Computed values

In experiments on BaPo (Fm-3m), the density is 6.3 g/cm³ (halite type). We ran r2SCAN+rVV10 on NaCl-type BaPo and found that its mass density is 6.30 g/cc, its decomposition energy ΔEd (compound minus competing phases) is -278 meV atom⁻¹ and its cohesion energy is 4.20 eV atom⁻¹.